DFT results

At the GFN1-xTB (tight binding) level, BP (P42/mnm) shows a direction-averaged hole mass mh (harmonic mean) of 0.316 m_0. According to DFT (r2SCAN), Co4Sb4SeS3 (R3) (on the lattice of Ir4Sb4SeS3) has a direction-averaged hole mass mh (harmonic mean) of 0.534 m_0. At the HSE06+D3(BJ) level, C9H5N (P-1) (at 4 GPa) (remark: doubtful) shows a direction-averaged hole mass mh (harmonic mean) of 2.080 m_0. According to rev-vdW-DF2, In2Ge2O5 (P-3m1, trigonal) has a direction-averaged hole mass mh (harmonic mean) of 1.194 m_0 and a median photon energy hν for optical transitions of 4.018 eV. According to DFT (LDA), XeBr2 (I4/mmm, tetragonal) (remark: doubtful) has a direction-averaged hole mass mh (harmonic mean) of 2.148 m_0. At the SCAN level, Sr2ScAuO6 (Fm-3m, cubic) (at 9 GPa) (remark: doubtful) shows a direction-averaged hole mass mh (harmonic mean) of 2.145 m_0. At the DFT (r2SCAN) level, PbHfSe3 (Amm2) shows a direction-averaged hole mass mh (harmonic mean) of 0.512 m_0 and a median photon energy hν for optical transitions of 3.411 eV. At the DFT (PBEsol) level, Ca2LaNaSe4 (Cmmm, orthorhombic) (on the lattice of Ca2LaAgSe4) shows a direction-averaged hole mass mh (harmonic mean) of 0.538 m_0. According to r²SCAN+D3(BJ), HfW2S8 (P-3m1) (remark: doubtful) has a direction-averaged hole mass mh (harmonic mean) of 0.775 m_0. According to DFT (PBEsol), Cs2AuBi (Cmcm, orthorhombic) (+3% biaxial strain in the (100) plane) has a direction-averaged hole mass mh (harmonic mean) of 1.063 m_0, an E_strain of 6.654 meV atom⁻¹ and an avg. in-plane stress (+ = tension) of 0.812 GPa. At the rMS-RPBEl level, ScPS4 (P-1, triclinic) (-2.25% biaxial strain in the (001) plane, other dimensions held) (remark: doubtful) shows a direction-averaged hole mass mh (harmonic mean) of 1.204 m_0. At the r²SCAN+D3(BJ) level, Nb2Sn3S10 (C2/m) (+4.5% shear strain between [010] and [100]) (remark: doubtful) shows a direction-averaged hole mass mh (harmonic mean) of 1.008 m_0.